{"compound": "O3-NaO2Sc", "method": "an optimally tuned hybrid (PBE-based)", "calculated excess of the least direct gap over the band gap, by the optimally tuned hybrid [eV]": 0.73, "tuned share of exact exchange at short range [%]": 27.7, "spread of the Wannier function that it's tuned on [Å²]": 1.08}
{"compound": "Rb3BAs2", "space_group": "C2/c", "method": "an optimally tuned hybrid (PBE-based, with a spin-orbit correction)", "calculated excess of the least direct gap over the band gap, by the optimally tuned hybrid [eV]": 0.44}